DFT results

amorphous HfO2 with 6.7 OH per 100 Å² of surface, reaction C6H5FN* + H* → FC6H4NH2 at a full inhibitor layer of FC6H4NH2 (bound by FC6H4NH2 + OH* → C6H5NF* + H2O; 3.3 per nm²), simulation cell cross-section 1.19 nm² / transition-state theory on r²SCAN+rVV10 (remark: this method missed its lab check on layers' densities and losses; one patch of a glass that a learned potential made; with estimated vibrations) / base-10 logarithm of the forward frequency factor in s⁻¹ at 250 °C: 13.3 / log10[k₊ (s⁻¹)] for the forward reaction at 250 °C: 3.1